DFT results

According to PBEsol, P substituting for Si (next to 2 Ge and 2 Si) in GeSi3 (Cmcm) (16.7% P) has a lattice parameter along the a axis of 7.716 Å, a b-axis lattice constant of 10.95 Å, a c lattice constant of 3.866 Å, a ⟨d⟩ from the doped site to its 4 NNs of 2.372 Å and a per-atom volume change ΔV/V0 of -1.672 %.